Calculated properties

| crystal | space group | case | theory | remark | result |
|---|---|---|---|---|---|
| Ti(SeO3)2 | P2_1/c | Al incorporated on the Ti sublattice (Al_Ti), in the growth that favours it most | r2SCAN with HSE06 band edges | - | formation energy with Fermi level in mid gap 0.38 eV |
| Co4Ni8Pt | C2/m | - | r2SCAN | - | field gradient Vzz (Pt) 3.52 ×10²¹ V/m²; field gradient's asymmetry (Pt) 0.34 |
| FeRh2Ir | I4/mmm | - | r2SCAN + SOC | - | orbital moments (spins along a, Fe) 0.081 μB; orbital moments (spins along a, Rh) 0.011 μB; orbital moments (spins along a, Ir) -0.025 μB; orbital moments (spins along [0 1 0.11], Fe) 0.080 μB; orbital moments (spins along [0 1 0.11], Rh) 0.018 μB; orbital moments (spins along [0 1 0.11], Ir) -0.014 μB |
| Cu2ZnSiTeSe3 | Cm | - | GW (G0W0 from r2SCAN) | - | computed band gap 1.41 eV |
| Hf4MnRu3 | Pmmm | - | r2SCAN | - | mean spins with what they induce (Mn) 0.10 μB |
| HfTi2NiIr2Al3 | Amm2 | Mössbauer hyperfine parameters of 193Ir | r2SCAN | - | quadrupole splitting (Ir) 5.26 mm/s; field gradient Vzz (Ir) 34.0 ×10²¹ V/m²; field gradient's asymmetry (Ir) 0.16 |
| Co(CO3)(O2) | P1 | - | r2SCAN+U+rVV10 | - | magnetisation 0.14 T |
| double perovskite Ba2ScSbO6 | - | Mg incorporated on the Sc sublattice (Mg_Sc), in the growth that favours it most | r2SCAN with HSE06 band edges | further charges may be stable | formation energy with Fermi level at valence band top (charge 0) 0.80 eV |
| Y2IrPtAl4 | Amm2 | - | r2SCAN | - | field gradient Vzz (Ir) -4.49 ×10²¹ V/m²; field gradient's asymmetry (Ir) 0.52; quadrupole coupling size (Ir) 88.5 MHz; highest NQR line (Ir) 46.2 MHz; field gradient Vzz (Pt) 12.2 ×10²¹ V/m²; field gradient's asymmetry (Pt) 0.25 |
| YWC2 | Pnma | hole-type charge carriers | HSE06 + SOC | - | Seebeck coefficient at 300 K (doping 1e+18 per cm³) 0 μV/K; Seebeck coefficient at 300 K (doping 1e+19 per cm³) 0 μV/K; Seebeck coefficient at 300 K (doping 1e+20 per cm³) 0 μV/K; Seebeck coefficient at 300 K (doping 1e+21 per cm³) 2 μV/K |
| AuInGa2 | P21/m | - | r2SCAN | - | field gradient Vzz (Au) 14.2 ×10²¹ V/m²; field gradient's asymmetry (Au) 0.49; quadrupole coupling size (Au) 188 MHz; highest NQR line (Au) 97.8 MHz |
| Ba6Co2ON6 | R-3 | - | r2SCAN + SOC | - | magnetic anisotropy constant 0.13 MJ/m³; magnetic anisotropy energy 0.12 meV per magnetic atom; magnetic anisotropy field 1.4 T; magnetic hardness parameter 1.79; bound on the energy product 10 kJ/m³ |